DFT results

| Crystal | Space group | System | Functional | Result |
|---|---|---|---|---|
| Hf2Se8TiZr | #164 | biaxially strained by +1.2% in the (0001) plane | optB88-vdW | calculated direct band gap 0.250 eV |
| chromium tantalate | #109 | (001) biaxial strain, ε_∥ = +3%, ε_⊥ = 0 | DFT-PBEsol | net magnetic moment μ 0.50 μ_B/atom |